Simulation summary

formula  space group  lab value  functional  shear modulus [GPa]  Young's modulus [GPa]
monoclinic CsPSO6  P21  -  r2SCAN+rVV10  11  29
spinel MgSc2Se4  Fd-3m  -  r2SCAN meta-GGA  24  63
tetragonal ZrCo2Si2  I4/mmm  -  r2SCAN meta-GGA  125  310
monoclinic EuB2O4  C2/c  -  r2SCAN meta-GGA  36  94
rock-salt YTe  Fm-3m  -  r2SCAN meta-GGA  25  66
trigonal Re2H  P-3m1  -  GGA-PBE  225  557
CaRe2B6  Immm  -  GGA-PBE  155  383
CrB-type YbSi  Cmcm  -  r2SCAN meta-GGA  50.9  122
cubic Li3PS4  P-43m  Li3PS4 (amorphous): Young's modulus 17 GPa (75Li2S-25P2S5 glass, approximate, compression stress-strain curve)  r2SCAN meta-GGA  6  16
rhombohedral Cs2Mn3Ag14  R-3m  -  r2SCAN meta-GGA  17  47
trigonal Pt2Ga3  P-3m1  -  r2SCAN meta-GGA  46  124
tetragonal Fe2CoGe  P4/nmm  -  r2SCAN meta-GGA  76  199
orthorhombic LaCuGa2  Cmcm  -  r2SCAN+rVV10  48  121
tetragonal LuW4N  I4/mmm  -  r2SCAN meta-GGA  141  359
KLi2WO3F3  Immm  -  r2SCAN+rVV10  27.8  71.3
Ni4GaGe  Pmc21  -  r2SCAN meta-GGA  69.6  186
FeSeS  Pca21  -  r2SCAN meta-GGA  123.1  285
tetragonal Gd2Pt2In  P4/mbm  -  r2SCAN meta-GGA  38  101
tetragonal ReGaSi  P4/nmm  -  r2SCAN meta-GGA  171.2  408
tetragonal Ca2BeCrN4  I-4  -  r2SCAN+rVV10  44  118
monoclinic V3BC  C2/m  -  r2SCAN meta-GGA  175  429
orthorhombic Hf2VN3  Immm  -  r2SCAN meta-GGA  169  417
rhombohedral Ba3Lu4O9  R3  -  r2SCAN meta-GGA  58  149
orthorhombic NiBeB  Pnma  -  r2SCAN meta-GGA  98  257